{"formula": "ordered CdS0.75Se0.25", "sg": "Cm, no. 8", "xc": "evGW0@r²SCAN", "calculated energy gap [eV]": 1.75}